Calculated properties

LAK ΔSCF on r²SCAN geometries gives the nearest metal to an H on metal at an O vacancy holding one H (charge -1; with two electrons trapped on metals) in low-density amorphous InGaZnO4 (5.53 g/cm³) (remark: not checked against measurements; a learned potential made the glass; some sites may ionize in a larger cell; most sites include a lasting rearrangement of the glass; most sites are probably less stable than at charge +1) a Zn 2p ΔBE spread (1σ over the 5 selected sites that are Zn) of 0.23 eV.

DD-r²SCAN predicts that a defect pair of substitutional oxygen on the arsenic site and substitutional boron on the gallium site in ZB AsGa (most favourable atomic arrangement for each defect charge) has a (+/-) defect level above the top of the valence band of 0.63 eV, a pressure coefficient of the (+1/-1) transition level relative to the valence band maximum of -60 meV/GPa and a linear pressure coefficient of E_CBM − ε(+1/-1) of 174 meV/GPa.

optB88-vdW//rev-vdW-DF2 predicts that the reaction CH2C* → CHC* + H* on Si-terminated C54-TiSi2(111) (remark: not checked against measurements) has a ΔE_rxn (species adsorbed separately) of 0.37 eV.

LAK on r²SCAN geometries predicts that an O atom (bonded to 4 Ga; 2.21 Å from the defect) at an O vacancy holding two H (charge 0; as two H on metals; the missing O was bonded to 3 Ga; nearest metals Ga at 1.7 Å, Ga at 1.9 Å, Ga at 2.1 Å, Ga at 2.9 Å and Ga at 3.2 Å) in non-crystalline Ga2O3 (remark: such values missed their lab check; a learned potential made the glass) has a C_Q (e²qQ/h) of ¹⁷O of 3.57 MHz.

harmonic transition-state theory on RPBE//rev-vdW-DF2 gives the elementary step Al(CH3)Cl2* → AlCl2* + CH3* on RhAl(110) with mixed Al/Rh termination a decadic logarithm of the forward rate coefficient in s⁻¹ at 200 °C of 9.0, a decadic logarithm of the forward rate coefficient in s⁻¹ at 300 °C of 9.5, a decadic logarithm of the forward rate coefficient in s⁻¹ at 400 °C of 9.8, a log10 of the reverse rate constant in s⁻¹ at 300 °C, per site at unit coverages of 10.1 and a log10 of the reactive uptake coefficient per gas-surface collision at T = 300 °C of -1.2.

LAK on r²SCAN geometries predicts that a Ga atom (bonded to 4 O; 3.68 Å from the defect) at interstitial H (charge -1; as a hydroxyl; nearest metals Ga at 2.4 Å, Ga at 2.7 Å, In at 2.7 Å, Ga at 2.9 Å and Ga at 3.6 Å) in amorphous In-Ga mixed oxide with a molar In-to-Ga ratio of 1:5 (remark: such values missed their lab check; a learned potential made the glass; metals trap two of the electrons, and in HSE06 such forms are almost never as stable as charge +1; includes a lasting rearrangement of the glass) has a ⁷¹Ga quadrupole coupling constant (C_Q) of 15.6 MHz.

detailed balance with unit sticking on r²SCAN+rVV10//rev-vdW-DF2 gives CH3Cl on the mixed aluminum/iridium-terminated IrAl (110) surface (remark: the same calculation in rev-vdW-DF2 missed its lab check on binding energies) a log10 of the rate constant for desorption in s⁻¹ at 200 °C of 9.7, a log10 of the rate constant for desorption in s⁻¹ at 300 °C of 10.6 and a log10 of the rate constant for desorption in s⁻¹ at 400 °C of 11.2.

G0W0 from r²SCAN + r²SCAN+rVV10 relaxation energies gives copper in an interstitial position in zinc-blende TeZn (remark: a lower state may be missing; the guest may have taken a host atom's site; spin-orbit coupling matters here, and is left out; less sure for a partly filled d or f shell; not converged with the cell's size; not checked against measurements) a (+/-) defect level above the top of the valence band of 2.06 eV.